DFT results

Compound; Case; Method; Remark; Result
anion dissociation (SeH(NCO)⁻ → Se(NCO) + H⁻, gas phase); -; ωB97M-V//ωB97X-D3(BJ); not checked against measurements; D(0 K) 3.73 eV
gas-phase abstraction Al(N(CH3)2)3 + OH → Al(CH3NCH2)(N(CH3)2)2 + H2O; -; collision theory for hard spheres 5 Å across; "not checked against measurements; no saddle was found, and the real rate may be far lower; the pair may be trapped as a complex"; "base-10 logarithm of an upper limit to the limiting high-pressure rate constant k_∞ in cm³ molecule⁻¹ s⁻¹ at 100 °C -9.2; base-10 logarithm of an upper limit to the limiting high-pressure rate constant k_∞ in cm³ molecule⁻¹ s⁻¹ at 200 °C -9.2; base-10 logarithm of an upper limit to the limiting high-pressure rate constant k_∞ in cm³ molecule⁻¹ s⁻¹ at 300 °C -9.2; base-10 logarithm of an upper limit to the limiting high-pressure rate constant k_∞ in cm³ molecule⁻¹ s⁻¹ at 400 °C -9.1"
a-InGaZnO4 obtained at a quenching rate of 270 K ps⁻¹; "O atom (neighbours Zn at 1.93 Å (which has 4 O), Zn at 1.97 Å (3 O), In at 2.01 Å (4 O); 2.52 Å from the defect) at an O vacancy holding one H (charge -1; as H on metal; the missing O was bonded to 2 In, 1 Ga and 1 Zn; nearest metals Zn at 1.8 Å, In at 1.8 Å, Ga at 1.9 Å, In at 2.7 Å and Ga at 3.3 Å)"; LAK ΔSCF on r2SCAN geometries; "not checked against measurements; a learned potential made the glass; it may ionize in a larger cell; metals trap two of the electrons, and in HSE06 such forms are almost never as stable as charge +1; includes a lasting rearrangement of the glass; without the cell's charged background, about 0.2 eV higher per unit of positive charge"; O 1s core-level binding energy shift relative to the O average in the defect-free film -0.46 eV
As_Si substitutional defect at the coincidence-site-lattice interface of Si-terminated CoSi2(111) and Ti(0001); one solute atom per 0.86 nm², matched at 7:12 surface cells, rotated by 10.9°, Ti strained by -2.2% and -2.2%; r²SCAN; "not checked against measurements; an idealized interface, with no sites tried inside the Ti; the partner has distorted; the host has moments that may be an artifact; the interface was relaxed in a higher electronic state"; energy change on moving the solute from a substitutional site in bulk CoSi2 to the most stable segregation site -0.71 eV
baddeleyite-type HfO2; arsenic substitutional on hafnium, charge -1, no free-carrier scattering, averaged over directions; PBEsol (partly with r2SCAN force constants) + T-matrix and Boltzmann transport; "the same calculation in r2SCAN missed its lab check on dopants that give free carriers; the defect's scattering is probably a little low; the host's anharmonic force constants fit less well than usual"; n_defect for a 10% reduction in κ_L at room temperature 1.1e+20 cm⁻³
a-InGaZnO (In:Ga:Zn = 2:1:2); "Ga atom (bonded to 5 O; 3.36 Å from the defect) at an O vacancy (charge 0; the missing O was bonded to 2 In and 2 Zn; nearest metals Zn at 1.6 Å, Zn at 1.7 Å, In at 1.9 Å, In at 2.6 Å and Ga at 3.4 Å)"; r²SCAN; "not checked against measurements; a learned potential made the glass; with the core hole its sign may differ"; "initial-state Ga 1s core-level binding energy shift relative to the Ga average in the defect-free film -0.12 eV; initial-state chemical shift of the Ga 1s XPS binding energy from the same atom's defect-free value -0.10 eV"
a-InGaZnO (In:Ga:Zn = 5:1:6); "O atom (neighbours Ga at 1.97 Å (which has 5 O), Zn at 2.06 Å (5 O), In at 2.11 Å (5 O), In at 2.24 Å (6 O); 2.59 Å from the defect) at an O vacancy (charge 0; the missing O was bonded to 3 In and 1 Zn; nearest metals In at 1.5 Å, Zn at 1.8 Å, In at 2.3 Å, In at 2.9 Å and Zn at 3.3 Å)"; r²SCAN; "not checked against measurements; a learned potential made the glass; with the core hole its sign may differ"; "initial-state O 1s core-level binding energy shift relative to the O average in the defect-free film 0.45 eV; initial-state chemical shift of the O 1s XPS binding energy from the same atom's defect-free value 0.18 eV"
amorphous SiO2 with 4.1 OH/nm²; "reaction [CHO2]* + MoO2Cl2 → Cl* + [CHO2]MoO2Cl at a full inhibitor layer of HCOOH (bound by HCOOH + OH* → CHO2* + H2O; 4.1 per nm²), 1.45 nm² cell, gas at 10 Pa"; transition-state theory on optB88-vdW//r2SCAN+rVV10; "not checked against measurements; an unconfirmed saddle; one patch of a glass that a learned potential made; the slab has a lower form; with estimated vibrations"; "Arrhenius activation energy of the reaction from the adsorbed state at 400 °C 1.84 eV; base-10 logarithm of the unimolecular rate constant from the adsorbed state in s⁻¹ at 400 °C -1.4; log10 of the reverse rate constant in s⁻¹ at 400 °C 4.3; log10 of the reactive sticking coefficient at 400 °C -11.6"
OH⁻ attack on the H-rich nitride or polysilazane model cluster SiH3-NHSiH3 in water with rupture of the Si–N bond; 3 further explicit waters, etchant at 1 mol/L, associative path; PBE0-D3(BJ)/SMD//B3LYP-D4; "this method missed its lab check; the change with temperature is unreliable; ωB97M-V's Si-N barriers are far below those from measured etch rates"; log10(k_Eyring/s⁻¹) per bond at 80 °C with 1 mol/L etchant 4.7
bridged organosilica glass (SiCOH) with 25% CH2 and 75% O bridges (simulated as Si32C16O48H32); one Xe atom, at one cell's bottleneck, in a ring of 8 Si, 2 C and 6 O atoms, centred 1.61 Å from the nearest atom of the undisturbed glass, closest contact Xe to O 2.93 Å; rev-vdW-DF2 on r2SCAN+rVV10 geometries; "not checked against measurements; the glass is a bond-switching model"; "permeation activation energy E_P (maximum along the most favorable pathway through the glass, measured from the free gas) 1.56 eV; diffusion energy barrier ΔE_diff (top of the easiest pathway through the glass, with the lowest-energy site as zero) 1.70 eV"
rearranged NH2/NH-terminated amorphous Si3N4 after replacement of 0.9 NH2/nm² with Br; 1.16 nm² cell; r2SCAN+rVV10; one patch of a glass that a learned potential made; number of broken back bonds per cell 0.0
AsH3 adsorbed on the clean Ir(111) surface; coverage 0.98 per nm², reacted: split into As (on Ir) and 3 × H (on Ir), 3 As-H bonds opened; vdW-DF2; "the same calculation in r2SCAN+rVV10 missed its lab check; other products may be lower"; reactive adsorption energy from the gas (negative if exothermic) -2.56 eV
ε-Ti2N; -; TASK; not checked against measurements; "resistivity–mean free path product for transport along a, constant-λ approximation 20.7 ×10⁻¹⁶ Ω m²; product of bulk resistivity and electron mean free path for current along c, with constant mean free path 7.34 ×10⁻¹⁶ Ω m²; (ρ₀λ)_avg, average over transport directions, constant mean free path 12.9 ×10⁻¹⁶ Ω m²"
gaseous CoI(CO)2⁻; doublet, anion of: dicarbonyliodocobalt; ωB97X-D3(BJ); -; "net Hirshfeld charge on the Co atom -0.14 e; net Hirshfeld charge on the I atom -0.45 e; net Hirshfeld charge of each carbonyl (CO) ligand -0.21 e; Hirshfeld spin population on the Co atom 1.16; Hirshfeld spin population on the I atom 0.08; Hirshfeld spin density on each carbonyl ligand -0.12"
gas-phase reaction TiCpCl3 → TiCpCl2 + Cl; -; PBE0-D3(BJ); -; "r(Ti-Cl), leaving ligand, reactant geometry 2.213 Å; summed Wiberg-Mayer bond order to the departing ligand 0.97; compliance-based force constant of the bond that breaks 217 N/m; Bader charge of the leaving ligand in the reactant -0.57 e; non-ZPE-corrected dissociation energy to fragments in their unrelaxed geometries 394 kJ mol⁻¹"
Mo(110), with half a layer of O in threefold hollows (2×1); Si atom (bonded to H and 3 C) of intact adsorbed SiHMe3, coverage 0.89 per nm²; r2SCAN ΔSCF on r2SCAN+rVV10 geometries; "its lab check passed, but had no case like this; at best metastable, as a reacted form is lower"; binding energy of the Si 2p3/2 photoemission line (zero at the Fermi level, calibrated using one measured line) 100.26 eV